r2SCAN+rVV10 predicts that H2 adsorbed on amorphous MoO3 with 4.1 OH per nm² (a model of molybdenum's native oxide), carrying the product of O-H* + Ru(acac)2(CO)2 → O-Ru(acac)(CO)2* + Hacac (1.46 nm² periodic slab model) (remark: one patch of a glass that a learned potential made; the precursor's own reaction is doubtful) has a change in the cell's dipole moment on adsorption (positive if its positive end points outward) of -0.02 e Å, a zero-point correction to the adsorption energy of 0.05 eV and a harmonic entropy of adsorption (250 °C, 1 bar) of -67 J/(mol K).